When N occupying the oxygen site in underdense a-InGaZnO4 (ρ = 5.24 g cm⁻³) (at an O site originally bonded to Ga at 1.83 Å, Zn at 1.98 Å, In at 2.05 Å) is calculated with HSE06 (relaxed in HSE06) (remark: a learned potential made the glass; not checked against measurements, and a related check on crystals missed; one site in one model), the reaction energy for filling the oxygen vacancy with ½N2 (charge state 0 → -1, Fermi level at the CBM, negative if favorable) is 0.68 eV.